DFT results

compound, case, method, remark, energy of desorption [eV]
otherwise H-passivated C(111) diamond surface, "reaction NH2* → NH2(g) (desorption of a radical) at a surface C atom, with an H-terminated C neighbour, 0.88 nm² supercell", HSE06-D3(BJ)//r2SCAN+rVV10, not checked against measurements, 3.77